Formula; Symmetry; Case; Method; Remark; Result
HfZrO4; Pc; H migration by the interstitial mechanism, an ordered alloy, path: the lowest for long-range travel along one line, charge -1; r2SCAN; not checked against measurements; migration barrier 0.77 eV
substrate-free film of 10 cation layers cut parallel to (11-20) from a wurtzite-type ZnO crystal (P63mc); -; no adsorbates; r²SCAN+rVV10; not checked against measurements; "effective coordination number in cation layer 1 (counted from the surface, mean of both faces) 3.0; effective coordination number in cation layer 2 (counted from the surface, mean of both faces) 4.0; effective coordination number in cation layer 3 (counted from the surface, mean of both faces) 4.0; effective coordination number in cation layer 4 (counted from the surface, mean of both faces) 4.0; effective coordination number in cation layer 5 (counted from the surface, mean of both faces) 4.0"
slab of Si(110) whose top-layer atoms are each capped with one H; -; etch step (*Si)(*SiH)2SiH + HCl(g) → (*Si)(*SiH)SiHCl + *SiH2 (HCl breaking the Si-Si chain bond), 1.25 nm² supercell; r²SCAN+rVV10; -; "change in the cell's outward dipole (at the transition state, from the surface before the step) -0.58 e Å; Hirshfeld charge of the reacting Cl atom (at the transition state) -0.27 e; Hirshfeld charge of the reacting H atom (at the transition state) -0.03 e; change in the cell's outward dipole (with the products adsorbed, from the surface before the step) -0.13 e Å"
boron nitride (BN); F-43m, no. 216; point defect H_i, ground-state configuration in each charge state; r2SCAN; not checked against measurements; "relaxation volume (charge 0) 5.2 Å³; slope of the formation energy with tensile biaxial strain in the (001) plane (charge 0) -200 meV/%; slope of the formation energy with tensile strain under uniaxial stress along [110] (charge 0, minimum over orientations) -184 meV/%; slope of the formation energy with tensile strain under uniaxial stress along [110] (charge 0, maximum over orientations) -17 meV/%"
Ruddlesden-Popper Ca2ZrO4; -; stress-free; HSE06 on r²SCAN+rVV10 geometries; not checked against measurements; energy relative to 1 perovskite CaZrO3 + 1 rock-salt CaO 193.5 meV per formula unit
elementary step *TiI3 → *TiI2 + *I on the Si/Ti-terminated (131) facet of TiSi2 (C54 structure, a < b < c); -; -; harmonic transition-state theory on RPBE//rev-vdW-DF2; -; "log10 of the forward rate constant in s⁻¹ (200 °C) 11.5; log10 of the forward rate constant in s⁻¹ (300 °C) 11.7; log10 of the forward rate constant in s⁻¹ (400 °C) 11.8; log10 of the backward rate constant in s⁻¹ (300 °C, per site at unit coverages) 7.3"
the gas-phase protolysis MoO2F2 + CH3OH → MoO2(CH3O)F + HF; -; -; transition-state theory with Eckart tunneling on PBE0-D3(BJ)//ωB97X-D3(BJ); the same calculation in ωB97M-V missed its lab check on rates; "log10 of the rate constant in cm³ molecule⁻¹ s⁻¹ (100 °C, high-pressure limit) -15.4; log10 of the rate constant in cm³ molecule⁻¹ s⁻¹ (200 °C, high-pressure limit) -15.2; log10 of the rate constant in cm³ molecule⁻¹ s⁻¹ (300 °C, high-pressure limit) -15.0; log10 of the rate constant in cm³ molecule⁻¹ s⁻¹ (400 °C, high-pressure limit) -14.9"
electron-induced ion-pair dissociation of gaseous FNO2 into O⁻ and a weakly bound FNO⁺ complex; -; -; B2GP-PLYP-D3(BJ)//ωB97X-D3(BJ); not checked against measurements; thermochemical threshold energy at 0 K 13.18 eV
amorphous TiO2 with 4.1 OH/nm²; -; reaction OH* + EtOH → OEt* + H2O (EtOH = ethanol), 1.46 nm² surface unit cell; ωB97M-V//r²SCAN+rVV10; "not checked against measurements; one patch of a glass that a learned potential made"; "reaction energy (from the separated reactants to the adsorbed products) -0.55 eV; reaction energy (from the separated reactants to the separated products) 0.19 eV; desorption energy of the gaseous product 0.74 eV"
gas-phase reaction TiCl4 + C6H5OH → Ti(OC6H5)Cl3 + HCl; -; "second reactant: a molecular model of a phenolic hydroxyl; surface modeled: an oxidised carbon mask, or a resist"; r²SCAN-D4//ωB97X-D3(BJ); not checked against measurements; activation enthalpy at 298 K (from separated reactants, singlet path) 22.3 kJ/mol
the reaction AlH3(N(CH3)3)* → AlH3* + N(CH3)3* on Al-terminated θ-CuAl2(001); -; -; r²SCAN+rVV10//rev-vdW-DF2; this method puts whole depositions too far uphill; reaction energy (each species adsorbed separately) 0.29 eV
gaseous Sb(CF3)3; -; name: tris(trifluoromethyl)antimony; binary-encounter-Bethe (BEB) theory on Hartree-Fock orbitals with an ωB97M-V threshold; not checked against measurements; "total electron-impact ionization cross section at 100 eV 15.1 Å²; total electron-impact ionization cross section at 200 eV 14.0 Å²; total electron-impact ionization cross section at 500 eV 9.36 Å²; total electron-impact ionization cross section at 1000 eV 5.99 Å²"
an O vacancy with added H near the interface of amorphous Al2O3 on amorphous InGaZnO4; -; 2.5 Å into the amorphous InGaZnO4 from interface 2; r2SCAN; "one site in one model; a nearby site is lower; a lower state of another sort isn't counted; a lower structure may be missing; the passivant doesn't stay bonded at the defect; binding against interstitial H probably comes from the glass's unlike sites, not an attraction; includes a wider rearrangement of the stack; its depth differs with its charge; not checked against measurements"; binding energy (positive if bound) relative to interstitial H 4.7 Å into the amorphous InGaZnO4 (Fermi level at mid-gap of amorphous InGaZnO4) 0.53 eV
diffusion of the Rh vacancy along the Σ5 (310)[001] symmetric tilt grain boundary in CsCl-type RhAl; -; -; RPBE; not checked against measurements; segregation energy from the same defect in bulk RhAl (negative if bound) -0.25 eV
trimolybdenum silicide (Mo3Si); Pm-3n, no. 223; free-standing [100] NW (diameter 0.48 nm), periodic Mo4Si2 cell of 6 atoms, current parallel to the wire, at 300 K; PBEsol + non-self-consistent spin-orbit coupling on rescaled r²SCAN geometries; not checked against measurements; "ballistic conductance (Fermi level shifted by -0.2 eV) 3.10 G₀; ballistic conductance (Fermi level shifted by -0.1 eV) 0.643 G₀; ballistic conductance (Fermi level shifted by +0.1 eV) 0.699 G₀; ballistic conductance (Fermi level shifted by +0.2 eV) 2.46 G₀"
β-trisilicon tetranitride; P63/m, no. 176; point defect Os_Si, total magnetic moment 1 μB for q = -1 and 0 μB for q = -2, metastable configuration at q = -2; HISS; "one charge is never the lowest (negative U); a lower electronic state was found; such values missed their lab check"; emission width at 0 K (hole capture at charge -2) 0.51 eV
columbium (Nb); Im-3m, no. 229; stretched along [110], otherwise unconstrained; r2SCAN; the structure may change to another form before the highest stress; "distance between the Nb-Nb neighbours that the load stretches most (at 3.1% tensile strain) 2.923 Å; distance between the Nb-Nb neighbours that the load stretches most (at 3.8% tensile strain) 2.935 Å; distance between the Nb-Nb neighbours that the load stretches most (at 5% tensile strain) 2.957 Å; distance between the Nb-Nb neighbours that the load stretches most (at 7.5% tensile strain) 2.999 Å; distance between the Nb-Nb neighbours that the load stretches most (at 10% tensile strain) 3.042 Å; distance between the Nb-Nb neighbours that the load stretches most (at 12.5% tensile strain) 3.087 Å"
fragmentation of Ti(CH3C(CH2)CH3)Cl3 into TiCl3 and CH3C(CH2)CH3 (all adsorbed) on the aluminum-terminated (110) facet of Al3Ti; -; -; harmonic transition-state theory on RPBE//rev-vdW-DF2; the barrier may be far too high, as the path may not begin at the reactant's lowest pose; "log10 of the forward rate constant in s⁻¹ (200 °C) 10.5; log10 of the forward rate constant in s⁻¹ (300 °C) 11.2; log10 of the forward rate constant in s⁻¹ (400 °C) 11.6; log10 of the backward rate constant in s⁻¹ (300 °C, per site at unit coverages) 6.1"
gaseous Sn(NO3)4; -; from the crystal with space group P21/c, 4 formula units per primitive cell; rev-vdW-DF2; -; "dipole moment 0.00 D; lowest harmonic wavenumber 53 cm-1; mean Sn-O bond length 2.200 Å"
amorphous InGaZnO4 of low density (5.53 g/cm³); -; O atom (bonded to 2 In, 1 Ga and 1 Zn at 1.91 to 2.42 Å), defect-free, quenched sample 7; HSE06 on r²SCAN geometries; "such values missed their lab check; a learned potential made the glass; the sign means little, as η is near 1"; quadrupole coupling C_Q of ¹⁷O -2.79 MHz
elementary step HfI2* → HfI* + I* on the Si-terminated (210) surface of HfSi (cell with b < c < a); -; -; harmonic transition-state theory on RPBE//rev-vdW-DF2; -; "log10 of the forward rate constant in s⁻¹ (200 °C) 2.2; log10 of the forward rate constant in s⁻¹ (300 °C) 4.0; log10 of the forward rate constant in s⁻¹ (400 °C) 5.2; log10 of the backward rate constant in s⁻¹ (300 °C, per site at unit coverages) 12.2"
adsorbed SiI2N(CH3)2 on Si-terminated NbSi2(10-12); -; -; rev-vdW-DF2; some starts fell apart, so it may be short-lived; longest Si-I bond length within the adsorbate 2.63 Å
monoclinic (P21/c) Hf0.5Zr0.5O2 with Dy on 6.25% of the cation sites and compensating vacancies on 1.56% of the O sites; -; stress-free, one quasi-random Hf15Zr15Dy2O63 cell; LDA; not checked against measurements; "shortest edge of the pseudocubic cell 5.103 Å; middle edge of the pseudocubic cell 5.166 Å; longest edge of the pseudocubic cell 5.257 Å"
isolated neutral Cu–Sr atom pair; -; lowest-energy electronic solution found, classical scattering integral over the repulsive part of the pair potential, energy as ECM; scalar-relativistic PBE0; not checked against measurements; "momentum-transfer cross section (at 100 eV) 3.85 Å²; momentum-transfer cross section (at 300 eV) 2.41 Å²; momentum-transfer cross section (at 1000 eV) 1.37 Å²; momentum-transfer cross section (at 3000 eV) 0.716 Å²"
the reactant complex of the gas-phase reaction HfI4 + cyclo[NHSiH2NHSiH2] → Hf(NHSiH2NHSiH2I)I3; -; "singlet; second reactant: a molecular model of a silazane ring of two Si; surface modeled: silicon nitride"; ωB97X-D3(BJ); a structure keeps a stray imaginary mode; entropy at 298 K and 1 bar relative to the separated reactants -168.7 J/(mol K)
amorphous Ga2O3; -; "O atom (bonded to 3 Ga; 3.52 Å from the defect) at an O vacancy holding one H (charge +1; as H on metal; the missing O was bonded to 3 Ga; nearest metals Ga at 1.8 Å, Ga at 2.0 Å, Ga at 2.9 Å, Ga at 3.0 Å and Ga at 3.4 Å)"; r2SCAN; "not checked against measurements; a learned potential made the glass; without the cell's charged background, about 0.2 eV higher per unit of positive charge; with the core hole its sign may differ"; "initial-state O 1s binding-energy shift (relative to its element's mean in the defect-free film) -0.15 eV; initial-state O 1s binding-energy shift (relative to the same atom without the defect) -0.08 eV"
W-substitutional Fe in freestanding ML 2H-WSe2; -; -; r²SCAN+rVV10; not checked against measurements; formation energy when neutral (from bcc Fe and bcc W) 2.67 eV
bulk fcc Au; -; free of mechanical stress; r²SCAN+rVV10; not checked against measurements; lattice constant a 4.112 Å
wurtzite gallium mononitride; -; point defect Co_i, charge +1, spin 1, about C3v symmetry, nucleus: Ga with 4 N at 1.86 to 2.06 Å and 1 Co at 2.26 Å, 2.26 Å from the atom with the most spin, mean of 3 alike; DD-PBE0 on HSE06 geometries; -; "quadrupole coupling eQVzz/h of ⁶⁹Ga -47.6 MHz; net spin on the atom (in its Voronoi cell) -0.006 electrons"
the gas-phase dissociative electron attachment e⁻ + Sn(allyl) → Sn⁻ + allyl; -; -; ωB97M-V//ωB97X-D3(BJ); not checked against measurements; thermochemical threshold energy at 0 K 0.89 eV
pristine W(110); -; "N atom (in C8H24N4Ta; bonded to 2 C and Ta, and to W of the surface; one of 3 alike) of reacted Ta(NMe2)5 (split into C8H24N4Ta (on W) and C2H6N (on W)), θ = 0.88 nm⁻²"; PBEsol ΔSCF on r²SCAN+rVV10 geometries; "its lab check passed, but had no case like this; other products may be lower"; core-level N 1s binding energy (from the Fermi level, calibrated to one measured line) 398.77 eV
gas-phase reaction Si(CH3)2(N(CH3)2)2 + cyclo[OSiH2OSiH2] → Si(CH3)2(N(CH3)2)(OSiH2OSiH2N(CH3)2); -; "second reactant: a molecular model of a siloxane ring of two Si; surface modeled: silica"; ωB97X-D3(BJ); -; "Si-N distance (reacting bond in the first reactant) 1.73 Å; Si-N Mayer bond order (reacting bond in the first reactant) 1.09; Hirshfeld charge on the Si in the first reactant 0.43 e; Si-O distance (reacting bond in the second reactant) 1.68 Å; Si-O Mayer bond order (reacting bond in the second reactant) 1.06; Hirshfeld charge on the Si at the reaction site in the second reactant 0.5 e"